Within rVV10, C7H8Cl2O4 (#5) (at 4 GPa) is found to have a calculated direct band gap of 3.403 eV.
Within hybrid DFT (HSE06), LaAgSeSO8 (#156) is found to have a calculated direct band gap of 4.667 eV.
Within DD-r²SCANH, C5H8F4N2O (#15) (-0.75% biaxial strain in the (001) plane) is found to have a calculated direct band gap of 9.372 eV.
SiGeO4 (#14) was studied in SCAN, where its calculated direct band gap equals 3.802 eV.